## reaction Si(CH3)3(N(C(CH3)(NCH3))(CH3))* → Si(CH3)2(N(C(CH3)(NCH3))(CH3))* + CH3* on Ni(111)
harmonic transition-state theory on rev-vdW-DF2 results
remark: this method missed its lab check on barriers
log10 of the forward rate constant in s⁻¹ at 200 °C: 4.1
log10 of the forward rate constant in s⁻¹ at 300 °C: 5.6
log10 of the forward rate constant in s⁻¹ at 400 °C: 6.6
base-10 logarithm of the per-site reverse rate constant in s⁻¹ at 300 °C and unit coverages: -2.5
log10 of the reaction probability per incident gas molecule at 300 °C: -3.2

## bulk AlSb (F-43m) in which C substitutes for 6.25% of the Al (N_C = 1.1×10²¹ cm⁻³), periodic impurity array (q = 0), undoped r2SCAN+rVV10 latt. params., w/o SOC
HSE06 on r2SCAN geometries results
remark: not checked against measurements
calculated band gap of the pristine host: 1.738 eV
calculated energy gap change due to doping, between the band edges of host character: -0.006 eV

## BCl3 on the (111) face of fluorinated bixbyite In2O3 with 10.1 F/nm², molecular adsorption, coverage 0.56 nm⁻²
rev-vdW-DF2//r2SCAN+rVV10 results
remark: not checked against measurements; one of several forms of this termination; a bond of the surface opens
adsorption energy, defined as E(adsorbate/surface) − E(surface) − E(free adsorbate): -1.37 eV

## gadolinium-doped Hf0.75Zr0.25O2 in the polar Pca2_1 phase, Gd on 12.5% of cation sites with compensating V_O on 3.12% of O sites, stress-free boundary conditions, one quasirandom Hf21Zr7Gd4O62 simulation cell, whole-cell polarization switching that swaps polar and spacer layers
r2SCAN+rVV10 results
average displacement of the anions with respect to the cations: 0.466 Å
average effective charge carried by an anion during switching: -1.97 e